First-principles data

formula & symmetry & system & functional & calculated energy band gap [eV] & experimental value \\
\hline
tetragonal Cd2ZnSe2Te & I-4m2 & - & DFT-PBEsol & 0.48 & - \\
hcp barium metal & P6_3/mmc & started as hcp & DFT-HSE06 & 0.00 & Ba (bcc, Im-3m): band gap = 0 eV (a metal, no gap) \\
KTlSSe & I212121 & - & GW (G₀W₀@HSE06) & 2.08 & - \\
orthorhombic Sr2Cu & Pnnm & on the lattice of Sr2Au & HISS & 0.00 & - \\
rhombohedral ordered Ga0.5Al0.5N & R3m & -1% biaxial strain in the (10-10) plane & optB88-vdW & 2.72 & - \\
orthorhombic In2S2Se & Imm2 & - & r²SCANh & 1.22 & - \\
rhombohedral LuAP (LuAlO3) & R-3c & - & DFT-HSE06 & 6.95 & - \\
monoclinic ordered Zn0.25Cd0.25Hg0.5Se0.25S0.5Te0.25 & Pm & - & DFT-HSE06 & 0.54 & - \\